Simulation summary

Calculations on a defect pair of carbon substituting for nitrogen and boron substituting for aluminum (C_N–B_Al) in wurtzite aluminum nitride [P6₃mc, #186] (charge +2, spin 1/2, about Cs symmetry, nucleus: Al with 4 N at 1.86 to 2.02 Å, 3.13 Å from the atom with the most spin, mean of 2 alike) with HSE06 (remark: the isotropic part lacks core polarization) yield a principal ²⁷Al hyperfine value (smallest in size) of 30.3 MHz, a principal ²⁷Al hyperfine value (middle in size) of 30.4 MHz and a principal ²⁷Al hyperfine value (largest in size) of 40.4 MHz.